First-principles data

When selenium replacing fluorine in CaF2 (space group Fm-3m, cubic) (under the most favourable growth conditions for the dopant, Δμ_Se = 0 eV and Δμ_F = -4.05 eV relative to the elemental phases) is calculated with r²SCAN with HSE06 band edges (remark: an unsure finite-size correction; not checked against measurements), the defect formation energy at the valence band maximum (q = +5) is -8.35 eV, the defect formation energy at the valence band maximum (q = +4) is -6.78 eV and the defect formation energy at the valence band maximum (q = +3) is -5.59 eV.
We ran optB86b-vdW on r²SCAN geometries on hafnium diffusion by exchange with a vacancy in NiSi (space group Pnma, orthorhombic) (Ni sublattice, paired with V_Ni, lattice parameters b < a < c, rich limits at the elemental references or the onset of spontaneous vacancy formation, other compounds not considered) (remark: the same calculation in r2SCAN missed its lab check; an upper bound; diffusion in real samples may be far faster) and found that its Q with thermal equilibrium vacancies (Ni-rich limit) is 3.33 eV and its Q with thermal equilibrium vacancies (Si-rich limit) is 2.35 eV.
When an O atom (bonded to 3 Ga; 3.80 Å from the defect) at interstitial H (charge +1; as a hydroxyl; nearest metals Ga at 2.2 Å, Ga at 2.4 Å, Ga at 2.6 Å, Ga at 3.1 Å and Zn at 3.3 Å) in amorphous oxide of Ga and Zn in the atomic ratio 2:1 is calculated with r2SCAN (remark: such values missed their lab check; a learned potential made the glass), the electric quadrupole coupling constant C_Q of the O-17 nucleus is 5.90 MHz and the asymmetry parameter η of the electric field gradient tensor is 0.23.
We ran optB86b-vdW on r²SCAN geometries on lithium diffusion by exchange with a vacancy in IrAl (space group Pm-3m, cubic) (Al-site substitutional–vacancy pair, vacancy also on the Al site) (remark: not checked against measurements; may not be converged with the cell's size) and found that its vacancy–solute binding energy, positive for attraction is -0.28 eV.
We ran r²SCAN+rVV10 on a C atom (in C2H6N; bonded to 3 H and N; one of 2 alike) of reacted Hf(NMe2)4 (split into C6H17HfN3 (on N and Si), H (on N) and C2H6N (on Si)) on clean β-Si3N4(10-10) surface (θ = 0.76 nm⁻²) (remark: other products may be lower) and found that its C-H bond length (min) is 1.09 Å, its longest C–H bond length is 1.10 Å, its C-N bond distance is 1.46 Å and its perpendicular height above the outermost heavy atom of the adsorbate-free substrate is 2.7 Å.
We ran PBEsol on r²SCAN geometries on germanium diffusion by exchange with a vacancy in W2C (space group P-31m, trigonal) (W-site substitutional–vacancy pair, vacancy also on the W site) (remark: the same calculation in r2SCAN missed its lab check) and found that its activation energy for diffusion with a frozen-in vacancy concentration is 1.87 eV.
When Pd2Si (space group P-62m, hexagonal) (Fe2P-type, uniaxial tension along [2-1-10], other stress components relaxed) is calculated with PBEsol, the true tensile stress σ at ε = 1% is 1.11 GPa, the true tensile stress σ at ε = 2.5% is 2.53 GPa, the true tensile stress σ at ε = 5% is 4.26 GPa, the true tensile stress σ at ε = 7.5% is 5.48 GPa, the true tensile stress σ at ε = 10% is 6.52 GPa and the true tensile stress σ at ε = 11.2% is 6.77 GPa.
We ran rev-vdW-DF2 on the atomic F adsorbate on the RhAl (110) facet terminated by both Al and Rh (F adlayer at 10.6 at./nm² (8 at./cell), energetically preferred site of the most weakly held atom, rest of the layer still on the surface) (remark: the layer reconstructs the surface, and other reconstructions may be lower; metastable, as a structure with another adatom moved lies lower) and found that its signed vertical distance of F above the clean slab's top atoms is 1.26 Å, its nearest F–Al separation is 1.93 Å, its d(F–F) to the nearest other atom of the adlayer is 2.72 Å and its atoms-in-molecules (AIM) charge of fluorine is -0.88 e.
When gaseous AsO (name: arsenic monoxide) is calculated with binary-encounter-Bethe (BEB) theory on G0W0 levels//ωB97X-D3(BJ) (remark: not checked against measurements), the position of the maximum in the electron ionisation cross-section is 72 eV.
When one Cu atom adsorbed on Al(111) containing 25 at.% Cu in the topmost layer is calculated with r²SCAN+rVV10 (remark: the added element's arrangement is assumed), the minimum adatom–Al distance at the TS of the lowest-barrier hop is 2.30 Å, the hTS of the easiest hop (zero at the clean surface's outermost atom) is 1.52 Å and the abs(ms) of the adatom from Hirshfeld partitioning, saddle point of the lowest-barrier hop is 0.00 μB.
We ran optB86b-vdW on r²SCAN geometries on manganese replacing nitrogen in VN (space group P-6m2, hexagonal) (remark: not checked against measurements) and found that its heat of solution of manganese (references: bulk Mn, N2) is 7.07 eV.
When a defect pair of boron replacing carbon and beryllium replacing silicon in 4H-SiC (4H host, defect charge -1, C site (C–Si 4 × 1.89 Å) and Si site (Si–C 4 × 1.89–1.90 Å)) is calculated with r2SCAN, the q_Bader(C) averaged over 3 atoms 2.3 Å from the defect center is -2.75 e, the q_Bader(Si) averaged over 3 atoms 2.5 Å from the defect center is 2.60 e, the q_Bader(Si) averaged over 2 atoms 3.2 Å from the defect center is 2.74 e, the q_Bader(Si) averaged over 2 atoms 3.6 Å from the defect center is 2.73 e, the q_Bader(Si) averaged over 2 atoms 3.8 Å from the defect center is 2.71 e and the q_Bader(C) averaged over 3 atoms 4.0 Å from the defect center is -2.70 e.
When one S atom on free-standing pristine monolayer 1H-WSe2 is calculated with rev-vdW-DF2 on r²SCAN+rVV10 geometries (remark: barely checked against measurements; a lower state that displaces an atom of the sheet isn't counted), the binding energy at the most stable site (relative to the free atom, positive if bound) is 1.79 eV.
We ran r²SCAN with HSE06 band edges + a polaron self-interaction correction on calcium replacing gallium in ordered Ga0.125Al0.875N (space group Cm, monoclinic) (ordered alloy) (remark: this method missed its lab check on levels) and found that its ZPL (e⁻ capture at q = 0) is 3.81 eV, its relaxation energy for electron capture in charge state 0 is 0.70 eV, its average phonon energy ⟨ħω⟩ for electron trapping at a defect of charge 0 is 74 meV, its lower-bound Huang-Rhys factor for capture of an electron by the defect with charge 0 is 9.5, its classical nonradiative multiphonon (NMP) barrier for electron capture in charge state 0 is 3.42 eV and its emission linewidth at room temperature for electron capture by the 0 charge state is 0.57 eV.
When cadmium replacing lithium in ferroelectric LiTaO3 is calculated with HSE06, the closest cadmium–oxygen distance, charge state +1 is 2.13 Å and the off-center displacement of Cd (charge state +1) is 0.25 Å.
When an In atom (bonded to 5 O at 2.06 to 2.26 Å) in a-InGaZnO (In:Ga:Zn = 4:1:1) (pristine structure from quench run 5) is calculated with r²SCAN with semicore states (remark: such values missed their lab check, which had only other elements; a learned potential made the glass), the nuclear quadrupole interaction constant C_Q(¹¹⁵In) is 181 MHz.
When non-polar orthorhombic (Pbcn) HfO2 with S on 1.56% of the anion sites (Hf32O63S supercell, zero stress) is calculated with r²SCAN+rVV10 (remark: not checked against measurements), the shortest pseudocubic lattice parameter is 4.922 Å, the bpc (apc ≤ bpc ≤ cpc) is 5.215 Å and the longest pseudocubic lattice parameter is 5.722 Å.
When zirconium diffusion by exchange with a vacancy in V2N (space group P-31m, trigonal) (V-site substitutional–vacancy pair, vacancy also on the V site) is calculated with optB86b-vdW on r²SCAN geometries (remark: the same calculation in r2SCAN missed its lab check), the activation energy for diffusion with a frozen-in vacancy concentration is 2.28 eV.
When the Sn_2 cluster on α-cristobalite SiO2(101) (2.4 OSiMe3/nm², 2.4 OH/nm²) (lowest-lying isomer found, unreacted with the support) is calculated with HSE06+D3(BJ)//r²SCAN+rVV10 (remark: the same calculation in r2SCAN+rVV10 missed its lab check; an atom lies within the surface; may include a change of the surface itself; includes the cost of raising sunken adatoms to the surface), the cluster binding energy per atom vs. separated adatoms on the surface (positive = bound) is 0.85 eV and the single-atom removal energy, referenced to an isolated adatom on the surface is 1.71 eV.
When an O atom (bonded to 3 In and 1 Zn at 1.95 to 2.50 Å) in a-InGaZnO (In:Ga:Zn = 10:1:1) (pristine structure from quench run 6) is calculated with r²SCAN with semicore states (remark: such values missed their lab check; a learned potential made the glass), the electric quadrupole coupling constant C_Q of the O-17 nucleus is 4.25 MHz.
When the band of the Co-C stretch of C bonded to Co, O and three Rh (mixed with the skeletal bend at Rh bonded to C, O and 9 Rh; the lower in wavenumber of 2 such; one mode per cell) at the reacting site after the step CoCp(CO)2 → Co(C5H5)(CO)* + CO* on bare Rh(111) (1.0 nm² cell) is calculated with r²SCAN+rVV10 (remark: not checked against measurements; the product may have lower forms), the IR intensity per cell with the field normal to the surface is 2.6 km/mol.
When one impact of a neutral 25 eV Ar atom on bare Ge(100)-p(2×2) surface with asymmetric dimers (incidence angle 0° from the normal, aiming point displaced 0.1 Å from the centre of the widest gap between the outermost atoms, closest approach of the incident line 1.88 Å to Ge 1.6 Å down and 0.26 Å to Ge 3.0 Å down from the top, substrate temperature 0 K, at the moment of largest force on the projectile) is calculated with r²SCAN+rVV10 on r²SCAN geometries (remark: not checked against measurements; one trajectory, not a mean), the potential energy U, with U = 0 for the slab at rest and the projectile infinitely far away is 16.93 eV.
We ran HSE06 on a defect pair of yttrium replacing zirconium and yttrium replacing zirconium in ordered Hf0.5Zr0.5O2 (space group Pc, monoclinic) (ordered alloy, lowest-energy configuration for each charge state) (remark: the pair may not be bound; not checked against measurements) and found that its relaxation volume in charge state -2 with the Fermi level at the valence band maximum is 14.0 Å^3, its relaxation volume at charge -2, Fermi level at the bottom of the conduction band is 10.5 Å^3, its strain derivative of the defect formation energy, dE_f/dε, for biaxial tension in the (001) plane, q = -2, EF at the VBM is -228 meV/% and its linear coefficient of E_f(ε) for uniaxial stress in the [100] direction, ε > 0 in tension, charge state -2, εF at the VBM is -15 meV/%.
We ran r²SCAN with a full core hole on an O atom (neighbours In at 2.04 Å (which has 4 O), In at 2.10 Å (5 O), In at 2.34 Å (5 O), In at 2.47 Å (6 O); 2.39 Å from the defect) at an O vacancy (charge +2; the missing O was bonded to 3 In and 1 Zn; nearest metals In at 2.3 Å, In at 2.3 Å, In at 2.6 Å, Zn at 2.7 Å and In at 3.3 Å) in amorphous oxide of In and Zn in the atomic ratio 2:1 (remark: such values missed their lab check; a learned potential made the glass; includes a lasting rearrangement of the glass) and found that its O K-edge XANES onset shift (same atom, with defect minus without) is -0.14 eV and its centre-of-gravity shift of the O K-edge absorption spectrum with respect to the same atom in the defect-free cell is -0.25 eV.